{"compound": "NbTi3Si2Ge2", "space_group": "Pmmm", "system": "uniaxially strained by +2.25% along [010], zero transverse strain", "method": "GGA-PBEsol", "mean nearest-neighbour distance [Å]": 2.597, "shortest Si–neighbor distance in the first coordination shell [Å]": 2.604, "d_max from Si to its first coordination shell [Å]": 2.966}
{"compound": "HoFe2Sn2", "space_group": "I4/mmm", "system": "cell parameters taken from HoRu2Sn2", "method": "GGA-PBEsol", "mean nearest-neighbour distance [Å]": 2.734, "average Fe-site bond length (4 nearest neighbors) [Å]": 2.552}
{"compound": "CoAgInSb", "space_group": "Pmn21", "system": "cell parameters taken from CoAgAlSb", "method": "GGA-PBE", "mean nearest-neighbour distance [Å]": 2.617, "average In-site bond length (6 nearest neighbors) [Å]": 2.693}
{"compound": "NiFe", "space_group": "R-3m", "system": "+1.6% biaxial strain in the (0001) plane, other dimensions held", "method": "GGA-PBE", "mean nearest-neighbour distance [Å]": 2.539, "shortest Fe–neighbor distance in the first coordination shell [Å]": 2.539, "d_max from Fe to its first coordination shell [Å]": 2.556}
{"compound": "MgZn5O6", "space_group": "P3m1", "system": "uniaxially strained by +3% along [1-100], zero transverse strain", "method": "GGA-PBEsol", "mean nearest-neighbour distance [Å]": 1.994, "shortest Mg–neighbor distance in the first coordination shell [Å]": 1.983, "d_max from Mg to its first coordination shell [Å]": 2.004}
{"compound": "GaIn2BP4", "space_group": "Pm", "system": "sheared by +3% between the [010] and [001] axes", "method": "GGA-PBE", "mean nearest-neighbour distance [Å]": 2.228, "shortest Ga–neighbor distance in the first coordination shell [Å]": 2.353, "d_max from Ga to its first coordination shell [Å]": 2.564}
{"compound": "AuSn2Sb2", "space_group": "C222", "method": "r²SCAN", "remark": "doubtful: the cells may differ in a second way, such as a distortion that only some of them made, so their differences needn't come from the stated change", "mean nearest-neighbour distance [Å]": 2.832}
{"compound": "BaSrRu2O6", "space_group": "Imm2", "system": "+2% biaxial strain in the (001) plane, other dimensions held", "method": "DFT-LDA", "mean nearest-neighbour distance [Å]": 2.102, "shortest Ru–neighbor distance in the first coordination shell [Å]": 1.981, "d_max from Ru to its first coordination shell [Å]": 2.005}
{"compound": "ScYN2", "space_group": "P4/mmm", "system": "cell parameters taken from ScInN2", "method": "GGA-PBE", "mean nearest-neighbour distance [Å]": 2.300, "average Y-site bond length (6 nearest neighbors) [Å]": 2.309}
{"compound": "Ge2WCrTe6", "system": "ultrathin sheet, in-plane εxx = εyy = +2.4%", "method": "GGA-PBEsol", "mean nearest-neighbour distance [Å]": 2.611, "thickness t measured between outermost atomic centres [Å]": 3.342, "shortest W–neighbor distance in the first coordination shell [Å]": 2.772, "d_max from W to its first coordination shell [Å]": 2.772}
{"compound": "NiPtO4", "system": "sheet, +4% biaxial strain in its plane", "method": "GGA-PBEsol", "mean nearest-neighbour distance [Å]": 1.944, "thickness t measured between outermost atomic centres [Å]": 1.770, "shortest O–neighbor distance in the first coordination shell [Å]": 1.915, "d_max from O to its first coordination shell [Å]": 2.029}
{"compound": "BaCuGaP2", "space_group": "I-4m2", "system": "+1.12% shear strain between [100] and [001]", "method": "GGA-PBE", "mean nearest-neighbour distance [Å]": 2.630, "shortest Ga–neighbor distance in the first coordination shell [Å]": 2.441, "d_max from Ga to its first coordination shell [Å]": 2.483}
{"compound": "SnTiC2", "space_group": "R-3m", "system": "on the lattice of SnTiN2", "method": "GGA-PBEsol", "mean nearest-neighbour distance [Å]": 2.269, "average C-site bond length (3 nearest neighbors) [Å]": 2.232}
{"compound": "Ga3As2N", "system": "ultrathin sheet, cell parameters taken from Ga3P2N", "method": "GGA-PBEsol", "mean nearest-neighbour distance [Å]": 1.955, "thickness t measured between outermost atomic centres [Å]": 0.000, "average As-site bond length (3 nearest neighbors) [Å]": 2.263}
{"compound": "CrB2", "space_group": "P6/mmm", "system": "cell parameters taken from MoB2", "method": "GGA-PBEsol", "mean nearest-neighbour distance [Å]": 1.958, "average Cr-site bond length (12 nearest neighbors) [Å]": 2.392}
{"compound": "Pb2AlTaO6", "space_group": "P4/mmm", "system": "sheared by +1.5% between the [001] and [110] axes", "method": "GGA-PBEsol", "mean nearest-neighbour distance [Å]": 2.081, "shortest Ta–neighbor distance in the first coordination shell [Å]": 1.973, "d_max from Ta to its first coordination shell [Å]": 1.985}